Q: What does M05-2X give for Hg2Pb2SSe3 [#156]?
A: The calculated smallest direct gap is 3.279 eV.

Q: What does HSE06 give for In5Al3P4Sb4 [#160] (under biaxial strain of +1.6% in the (0001) plane)?
A: The calculated smallest direct gap is 0.205 eV, the energy relative to the unstrained cell is 5.376 meV/atom and the mean in-plane stress, positive in tension is 1.887 GPa.

Q: What does HSE06 give for In2Al2BP5 [#8]?
A: The calculated smallest direct gap is 1.546 eV.

Task: estimate the optB88-vdW result for Na4CdAs2 [#166].
Answer: calculated smallest direct gap 0.620 eV